First-principles data

[HSE06] LaLiSTe [R-3m]: theoretical minimum direct band gap = 3.307 eV
[GW (G0W0 from PBE)] half-Heusler TiPtGe [F4̄3m], +1.6% biaxial strain in the (001) plane: theoretical minimum direct band gap = 1.973 eV
[rVV10] trigonal Sn₄TiS₄Se₆ [P3m1], +0.75% biaxial strain in the (0001) plane: theoretical minimum direct band gap = 0.367 eV
[r2SCAN+D3(BJ)] trigonal Ba₂H₃Br [P3̄m1]: theoretical minimum direct band gap = 3.099 eV
[HSE06] cubic MgScIrGe [F4̄3m]: theoretical minimum direct band gap = 1.209 eV
[r2SCAN0] beta-Mg₂Si, +1% uniaxial strain along [111]: theoretical minimum direct band gap = 3.451 eV; vs experimental value: unstrained Mg2Si (antifluorite, Fm-3m): smallest direct gap = 2.27 eV (E0 transition at k = 0, tentative assignment, electroreflectance)
[evGW@r2SCAN] monoclinic Na₂YBiTe₄ [P2/m]: theoretical minimum direct band gap = 2.431 eV
[r2SCAN0] tetragonal Rb₂HfIBr₅ [I4mm], +1.5% shear strain between [110] and [001]: theoretical minimum direct band gap = 4.725 eV